Ir on Ge's site in alpha-GeTe in R3m was studied in DD-RSH-CAM (remark: spin-orbit coupling matters here, and is left out; less sure for a partly filled d or f shell; this method missed its lab check), where its (+1/-3) CTL above the VBM equals 0.23 eV and its (+1/-3) CTL below the CBM equals 0.32 eV.
Within rev-vdW-DF2//r²SCAN+rVV10, tetrakis(tert-butoxo)hafnium adsorbed on a full inhibitor layer of pyridine (bound by pyridine → C5H4N* + ½ H2; 4.7 per nm²), less one molecule per cell, on bare tungsten(110) (1.48 nm² cell) (remark: not checked against measurements) is found to have an adsorption energy of the intact molecule, negative when bound of -1.14 eV.